DFT results

* Ba$_3$Mg$_2$O$_{12}$SrTe$_2$ in R3m, #160: HSE magnetic moment per atom 0.0 Bohr magnetons per atom
* 1T-zirconium ditelluride in P$\bar{3}$m1, #164: r2SCAN+D4 mass density 6.08 g/cm³, energy relative to the most stable decomposition products -78 meV atom⁻¹, DOS(E$_F$) 0.17 per eV per atom [experiment: density = 6.38 g/cm³]
* Ca$_4$O$_6$Pd in R$\bar{3}$c, #167: r²SCAN formation enthalpy -2.5 eV atom⁻¹
* Be-doped (10^17.3 cm⁻³) InAs alloyed with 47% GaAs and grown at 500 °C with an anion share of 0.7: r2SCAN log₁₀(p/cm⁻³) 17.27, E$_A$ − E$_V$ 0.0173 eV, dopant supersaturation -0.503 eV
* ClHgI in Pmmn, #59: HSE calculated band gap 1.8 eV
* AsBeS$_3$Tl in Cmce, #64: r2SCAN+rVV10 mass density 4.92 g/cm³, energy relative to the most stable decomposition products 38 meV atom⁻¹, atomization energy per atom 3.68 eV atom⁻¹
* dimerized H$_3$CO–Si(O)(O)–Si–NH$_2$ surface strained by +1.5%: GGA-PBE strain and crowding energy E$_{strain}$+crowding 0.65 eV per dimer, ionization potential (IP) 3.77 eV
* BiLaPd in P4/nmm, #129: r²SCAN magnetic moment per atom 0.0 Bohr magnetons per atom